Simulation summary

With HSE06 with spin-orbit coupling, we obtain for GaAl4P5 [Cmc21] a calculated E_g of 2.51 eV. With HSE06, we obtain for LiBaB3O6 [#20] a calculated E_g of 5.77 eV. Calculations on InGa3Te4 [P3m1] with HSE06 yield a calculated E_g of 0.88 eV. With r²SCAN, we obtain for Ta3VC4 [Pm-3m] a calculated E_g of 0.00 eV. Calculations on ordered Mg0.8Cd0.2S [#82] with HSE06 yield a calculated E_g of 4.01 eV. With HSE06, we obtain for BiMg6RhSn10O30 [#8] a calculated E_g of 1.83 eV. With HSE06, we obtain for monoclinic molybdenum(IV) oxide a calculated E_g of 0.00 eV. With r2SCAN+U+rVV10, we obtain for CsMoTcO7 [#58] a calculated E_g of 2.89 eV.